{"formula": "Si: the Si(001) surface with 1 B, 2 Cl and 3 Si added, structure 3669cd", "xc": "PBEsol", "energy from the start [eV]": -0.31}